DFT results

The As–As solute pair (both atoms on Si lattice sites) in NiSi in No. 62 (MnP-type structure, 96-site supercell, pair separation 3.77 Å, lattice-site separation 3.80 Å, 2 shared host neighbors) was studied in DFT (r2SCAN) (remark: not checked against measurements), where its binding energy of the complex (positive if association is favoured) equals 0.009 eV.
A gain peak (mostly the antisymmetric deformation of CH3 bonded to Si) in the infrared difference spectrum (after less before, reacting groups only, field normal to the surface, 20 cm-1 line width) of the step O-H* + SiMe3(NC4H8) → O-SiMe2(NC4H8)* + CH4 on α-cristobalite SiO₂(101) with a single-silanol density of 4.9 nm⁻² (in-plane cell area of 1.6 nm²) was studied in r2SCAN+rVV10 (remark: such values missed their lab check in r2SCAN+rVV10; the product may have lower forms), where its wave number (harmonic) equals 1448 1/cm.
the wet-etch step in which HCl in water breaks the Sn-O bond of the SnO cluster model Sn(OH)-OSnOH (reactants plus 3 explicit H2O, preformed etchant complex conc. 1 M, incoming group attaches to the metal first) was studied in PBE0-D3(BJ)/SMD//B3LYP-D4 (remark: this method missed its lab check; includes the metal's uptake of water; the metal may hold too few waters; forms with a further bridge, which can be much lower, were left out), where its relative Gibbs energy of the pre-reactive complex (25 °C, separated reactants as zero) equals -117.2 kJ mol⁻¹, its free energy of activation for the first step (Sn–Cl bond formation with Sn–O bond scission and H transfer) measured from the separated reactants at 25 °C equals -110.5 kJ mol⁻¹, its G_rel of the intermediate after coordination of a new non-water ligand to the metal and before bond cleavage (25 °C, reference: separated reactants) equals -124.1 kJ mol⁻¹ and its Gibbs free energy of the product complex relative to the separated reactants at 25 °C equals -110.0 kJ mol⁻¹.
Within RPBE//rev-vdW-DF2, the reaction Ru(chd)(CO)3* → Ru(chd)(CO)2* + CO* on Ru/Si-terminated CsCl-type RuSi(110) (chd: 1,3-cyclohexadiene) (remark: this method puts whole depositions too far uphill) is found to have a reaction energy for separately adsorbed reactants and products of -1.08 eV.
a Si dangling bond (backed by two C and one O) near the interface of SiO2 on 3C-SiC(001) (0.8 Å into the 3C-SiC from interface 2) was studied in hybrid DFT (HSE06) (remark: one site in one model; this method failed its lab check), where its spacing of the (q/q−1) and (q+1/q) charge transition levels, U_eff = ε(q/q−1) − ε(q+1/q), at q = 0 equals 1.09 eV.
Within HSE06 on r2SCAN geometries, a Zn atom (bonded to 4 O at 1.93 to 2.00 Å) in amorphous In-Zn-O with In:Zn = 1:2 (melt-quench model no. 6, without defects) (remark: such values missed their lab check; a learned potential made the glass) is found to have a C_Q(⁶⁷Zn) of -5.0 MHz.
aqueous [Ce(C2H3O2)(OH)(H2O)6]²⁺ (tricapped trigonal prismatic, singlet, ligand bound by 2 carboxyl O; ligand, in any protonation state: acetate) was studied in ωB97M-V/SMD//B3LYP-D4 with no outer waters, where its Ce IAO atomic charge equals 1.40 e, its q(CH3COO), IAO equals -0.42 e, its mean q_IAO per H₂O ligand equals 0.20 e, its IAO partial charge of the OH ligand equals -0.18 e and its highest IAO charge on any H atom equals 0.434 e.
C11b WSi₂ (103)[010] symmetric tilt grain boundary containing interstitial B (most energetically favourable interstice, solute density of one atom per 1.00 nm²) was studied in DFT (r2SCAN) (remark: not checked against measurements), where its segregation energy relative to an interstitial site in bulk WSi₂ (negative = favourable) equals -1.44 eV.